Simulation summary

A B interstitial defect in monoclinic hafnium(IV) oxide (P2$_{1}$/c) (total magnetic moment 0 μB for q = -1 and 1 μB for q = -2) was studied in DFT-HSE06 (remark: one charge is never the lowest (negative U); from an extrapolated curve; such barriers missed their lab check, and real ones can be far lower), where its E$_{b}$ (Marcus), electron capture, q = -1 equals 0.12 eV.
Within DFT-HSE06, a complex of Au on a lattice site and C on a lattice site in elemental silicon (total magnetic moment 0 μB for q = +1 and 1 μB for q = 0) (remark: such barriers missed their lab check, and real ones can be far lower) is found to have an E$_{b}$ (Marcus), electron capture, q = +1 of 1.46 eV, a classical hole-capture energy barrier from the crossing of the configuration-coordinate curves, initial charge 0 of 0.08 eV and a Marcus-theory energy barrier to hole capture, initial charge 0 of 0.06 eV.
An Au interstitial defect in gallium mononitride (N↑ − N↓ equivalent to 0 μB at q = +1 and 1 μB at q = 0, higher-lying local minimum at q = +1) was studied in DD-r2SCAN (remark: one vibration describes it poorly; from an extrapolated curve; such barriers missed their lab check, and real ones can be far lower), where its E$_{b}$ (Marcus), electron capture, q = +1 equals 0.06 eV and its Marcus-theory energy barrier to hole capture, initial charge 0 equals 0.99 eV.
Within DFT-HSE06, interstitial N in β-Si3N4 (P63/m) (net spin 1 μB at charge +2 and 0 μB at charge +1) (remark: from an extrapolated curve; such barriers missed their lab check, and real ones can be far lower) is found to have a Marcus-theory energy barrier to hole capture, initial charge +1 of 0.21 eV.